Crystal  Symmetry  Case  Functional  Remark  Result
an extra Be atom in hydrogenated amorphous silicon carbonitride (SiCN:H) with 39% H  -  charge +2, Fermi level at mid-gap, mean over cells' lowest sites  PBEsol on r²SCAN geometries  not checked against measurements; the glass is a bond-switching model; the glass settled further in some cells  incorporation energy with respect to bulk Be 1.66 eV; insertion energy relative to an isolated Be atom -2.32 eV
nickel monosilicide (NiSi)  Pnma  cobalt at the nickel position (CoNi)  optB86b-vdW on r²SCAN geometries  not checked against measurements  heat of solution of cobalt (references: bulk Co and bulk Ni) -0.22 eV
moly disilicide (MoSi2)  I4/mmm  tungsten at the silicon position (WSi), chemical potentials bounded by the elemental phases or spontaneous vacancy formation, competing compounds not considered  r²SCAN  not checked against measurements; may not be converged with the cell's size  W impurity formation energy in the Mo-rich limit, referenced to bulk W 3.01 eV; W impurity formation energy in the Si-rich limit, referenced to bulk W 3.72 eV
amorphous ZrSiO4  -  one He atom, at one cell's lowest site, centred 2.78 Å from the nearest atom of the undisturbed glass, closest contact He to O 2.79 Å  r²SCAN on r²SCAN+rVV10 geometries  not checked against measurements; a learned potential made the glass  energy of solution from the gas phase (negative if energetically favourable) 0.01 eV